First-principles data

Compound; Symmetry; Case; Method; Remark; Result
MgZn7S2O6; P3m1; -; GGA-PBEsol; -; "v_t (polycrystal) 2.687 km/s; Debye temperature from elastic constants 378.8 K"
yttrium scandium nitride YScN2; C2/m; -; HISS; -; "calculated lowest direct band-gap energy E_dir 2.088 eV; m_h* (harmonic average over directions) 0.373 m0"
intermetallic HfAu; Pmma; -; HLE17; -; "DOS within ~0.2 eV of E_F 1.184 states/eV per atom; average Fermi velocity 2.972 10⁵ m/s"
GeSeSO8; Cm; -; rVV10; -; "m_h* (harmonic average over directions) 3.535 m0; Hill shear modulus 10.20 GPa; E_VRH 26.52 GPa; maximum zone-centre phonon frequency ω_max of the modelled cell 1283 cm-1; E_mix (ref. GeS2O8 and GeSe2O8, both C2/m) 2.465 meV atom⁻¹; Voigt-Reuss-Hill Poisson ratio ν_VRH 0.300"
hafnium zirconium tantalum nitride HfZrTaN3; C2/c; -; r²SCAN; -; atomic volume 11.4 Å³/atom
Mg2Sc2MoWO8; C2/m; +0.75% uniaxial strain along [010]; vdW-DF2; "not the ground state; doubtful: the run may have ended in a false, metastable or unconverged electronic or spin state"; net magnetic moment μ 0.00 μB/atom
rubidium gold iodide Rb3AuI2; I4/mmm; -; GGA-PBEsol; -; bulk modulus 11 GPa
Cu4ZnSn; F-43m; -; r²SCAN; -; atomic volume 13.8 Å³/atom
antimony selenide bromide; P63mc; at the lattice parameters of SbSeCl; rev-vdW-DF2; -; "avg. NN distance r_NN 2.857 Å; mean Br-site bond distance (CN = 3) 3.013 Å"
VCrPt4; Pmmm; -3% uniaxial strain along [010]; GGA-PBEsol; without LO-TO splitting; highest Γ-point phonon frequency 263 cm-1
titanium tantalum nitride Ti2Ta2N3; I4/mmm; -; GGA-PBEsol; -; "minimum optical phonon frequency ω_min at the Γ point (imaginary modes negative) 123.2 cm-1; ab-plane electron-phonon resistivity at 300 K 32.20 μΩ cm; c-axis electron-phonon resistivity at 300 K 39.56 μΩ cm; electron-phonon coupling parameter 0.672; electron mean free path at 300 K 3.614 nm"
intermetallic Co2NiAl; P4/mmm; under 3 GPa pressure; r²SCAN; -; "cell length a 3.413 Å; length of lattice vector c 3.805 Å; crystallographic density D_x 7.624 g/cm³; avg. NN distance r_NN 2.413 Å; shortest Ni–neighbor distance in the first coordination shell 2.413 Å; longest Ni bond length in the first coordination shell 2.556 Å"